Calculated properties

* dicalcium stannate (P42/ncm): r²SCAN+SOC valence spin splitting 0.00 meV, valence spin splitting coefficient α 0.00 eV Å, conduction spin splitting 0.00 meV, conduction spin splitting coefficient α 0.00 eV Å
* barium palladium tin germanide BaPdSnGe2 (I4mm): r2SCAN shear modulus 32.7 GPa, Young's modulus 84.9 GPa, Poisson ratio 0.30, density 7.12 g/cm³, hydrostatic bulk modulus 70.2 GPa, universal anisotropy index 0.07